- Sr2CeZrO6 (P21/c), temperature: 2400: PET-OMat corrected by r2SCAN+U, by heating in classical dynamics first structural phase transition temperature (change in average-structure symmetry, MD with a DFT-corrected MLIP) 1125 K